HfZrO4 (space group P-1), Co on Hf's site, an ordered alloy | DD-RSH-CAM | d_min(Co–O), q = -2 2.06 Å | Δr(Co) from the lattice site, q = -2 0.09 Å